Computed values

At the GGA-PBE level, tetragonal Sr2TiPbO6 [P4/mmm, no. 123] shows an electron effective mass of 0.22 mₑ.

At the GGA-PBEsol level, BaSrZr2O6 [Pmm2] (-3% uniaxial strain along [100], other dimensions held) shows an electron effective mass of 0.61 mₑ.

According to r²SCAN, CdZn6Se3Te4 [R3m] has an electron effective mass of 0.12 mₑ.

At the GGA-PBEsol level, Sc2BiFeO6 [Cm] (remark: doubtful) shows an electron effective mass of 4.81 mₑ.

At the GGA-PBEsol level, monoclinic Cs6ZnSnSe6 [Cm, no. 8] shows an electron effective mass of 0.39 mₑ.

At the GGA-PBE level, trigonal YAlN2 [P3m1, no. 156] shows an electron effective mass of 0.25 mₑ.

At the GGA-PBE level, orthorhombic Sn2CO6 [C222, no. 21] shows an electron effective mass of 0.41 mₑ.

According to GGA-PBE, h-BN [P63/mmc, no. 194] (+2.25% shear, axes [11-20] and [1-100]) has an electron effective mass of 0.52 mₑ.